| compound | system | method | remark | transition level above valence band of Si (+1/0) [eV] |
|---|---|---|---|---|
| regular Si-Si bond with an added N atom near the SiO2/Si(001) interface | 0.2 Å into the amorphous SiO2 from interface 2 | HSE06 | one site in one model; the defect moves or rebonds away from this site; this method missed its lab check | 0.63 |